Calculated properties

zinc blende GaN co-doped with 8.33% Zn and 8.33% Sn on the cation sites, no applied stress, one SQS realization with cell contents Ga₄₀Zn₄Sn₄N₄₈ by r2SCAN+rVV10 → effective coordination number around Ga 4.0, mean bond length of gallium atoms 1.947 Å, effective coordination number around Sn 4.0, mean bond length of tin atoms 2.050 Å, effective coordination number around Zn 4.0, mean bond length of zinc atoms 2.022 Å
GaN in the flat-layer P6_3/mmc-type hexagonal structure (planarity imposed), with Li on 12.5% and Zr on 25% of cation sites, no applied stress, one SQS realization with cell contents Ga₃₀Zr₁₂Li₆N₄₈ by r2SCAN+rVV10 → effective coordination number around Ga 3.8, mean bond length of gallium atoms 1.983 Å, effective coordination number around Li 4.3, mean bond length of lithium atoms 2.141 Å, effective coordination number around Zr 4.5, mean bond length of zirconium atoms 2.101 Å
(Ga + Cl)-doped rutile TiO₂ (16-f.u. cell, 1 Ti replaced with Ga, 1 O replaced with Cl), energetically most favorable arrangement found, stress-free monoclinic cell (Cm) by r2SCAN+rVV10 (remark: not checked against measurements; the rutile cell can't hold a distortion that may lower it) → effective number of nearest neighbors around Ga 6, maximum Ga displacement from the ideal position 0.09 Å, maximum O displacement from the ideal position 0.15 Å, maximum Cl displacement from the ideal position 0.08 Å
zinc blende GaN co-doped with 25% Zn and 25% Ge on the cation sites, no applied stress, one SQS realization with cell contents Ga₂₄Zn₁₂Ge₁₂N₄₈ by r2SCAN+rVV10 → effective coordination number around Ga 3.9, mean bond length of gallium atoms 1.939 Å, effective coordination number around Ge 3.9, mean bond length of germanium atoms 1.874 Å, effective coordination number around Zn 3.9, mean bond length of zinc atoms 2.007 Å
Li+Nb co-substituted rocksalt GaN (cation-site fractions: 16.7% Li, 16.7% Nb), no applied stress, one SQS realization with cell contents Ga₃₂Li₈Nb₈N₄₈ by r2SCAN+rVV10 → effective coordination number around Ga 5.6, mean bond length of gallium atoms 2.094 Å, effective coordination number around Nb 5.1, mean bond length of niobium atoms 2.060 Å, effective coordination number around Li 5.8, mean bond length of lithium atoms 2.205 Å
antipolar orthorhombic (Pbca) Hf₀.₅Zr₀.₅O₂ co-doped with 9.38 cat.% Ga and 9.38 cat.% V, no applied stress, one SQS realization with cell contents Hf₁₃Zr₁₃Ga₃V₃O₆₄ by r2SCAN+rVV10 → effective coordination number around Ga 5.1, mean bond length of gallium atoms 1.993 Å, effective coordination number around Hf 6.8, mean bond length of hafnium atoms 2.128 Å, effective coordination number around Zr 6.7, mean bond length of zirconium atoms 2.139 Å
Li+Ta co-substituted rocksalt GaN (cation-site fractions: 16.7% Li, 16.7% Ta), no applied stress, one SQS realization with cell contents Ga₃₂Li₈Ta₈N₄₈ by r2SCAN+rVV10 → effective coordination number around Ga 5.5, mean bond length of gallium atoms 2.094 Å, effective coordination number around Ta 5.5, mean bond length of tantalum atoms 2.070 Å, effective coordination number around Li 5.8, mean bond length of lithium atoms 2.205 Å
GaN in the flat-layer P6_3/mmc-type hexagonal structure (planarity imposed), with Zn on 8.33% and Ti on 8.33% of cation sites, wz (0001) in-plane lattice, ε∥ = +2%, 1 SQS, Ga₄₀Zn₄Ti₄N₄₈ by r2SCAN+rVV10 → effective coordination number around Ga 3.3, mean bond length of gallium atoms 1.898 Å, effective coordination number around Zn 3.1, mean bond length of zinc atoms 1.940 Å, effective coordination number around Ti 3.9, mean bond length of titanium atoms 1.932 Å